With r2SCAN meta-GGA, we obtain for MgBa2Na6 [#12] a √⟨v_F²⟩ of 4.40 10⁵ m/s, a plasma frequency for light polarized along a of 2.51 eV, an ω_p (E ∥ b) of 2.41 eV and an ω_p,c of 2.35 eV.
With r2SCAN meta-GGA, we obtain for Mo2Zr2C3 [#12] an electrical resistivity of a square nanowire 8 nm wide at 300 K (r2SCAN, with any SOC correction) of 49.2 μΩ cm, an electron Drude lifetime τ_D at T = 300 K from r2SCAN, with spin–orbit correction if any of 9.6 fs, a phonon-limited resistivity at 77 K from the Ziman formula (r2SCAN, including any spin-orbit correction) of 3.26 μΩ cm, a plasma frequency (r2SCAN, with any SOC correction) of 4.01 eV, a r2SCAN phonon-limited temperature coefficient of resistivity α at 300 K with any correction for spin-orbit coupling of 0.432 % per K and a resistivity along the most resistive direction divided by that along the least resistive (r²SCAN, any spin-orbit correction included) of 1.52.
With Boltzmann equation in r2SCAN, we obtain for UCrO4 [#60] (remark: without scattering by spins) a highest-to-lowest directional ratio of lattice thermal conductivity κ_l at 300 K obtained by solving the BTE with r2SCAN force constants of 1.81, a minimum over directions of the r2SCAN lattice thermal conductivity (LTC) at 300 K of 7.07 W/(m·K) and a κ_l,avg (300 K, phonon BTE, r2SCAN) of 10.45 W/(m·K).
With r2SCAN meta-GGA, we obtain for Zn4Pd13La6 [#229] a ΔH_f of -0.83 eV per atom.
With r2SCAN meta-GGA, we obtain for the Pb3Sc5 (10-10) surface [#193] a workfunction of 4.58 eV.
Calculations on the L12 Pt3V (110) surface with r2SCAN meta-GGA yield a workfunction of 4.76 eV.
Calculations on GaAg2BO4 [#82] with strained cells' stresses (r2SCAN) yield a longitudinal elastic constant c_l (input to AMSET) of 197 GPa.
With anisotropic Eliashberg theory in r2SCAN, we obtain for Mg2Ba [#194] a T_c (anisotropic Eliashberg, r2SCAN, any SOC correction included) of 0.2 K.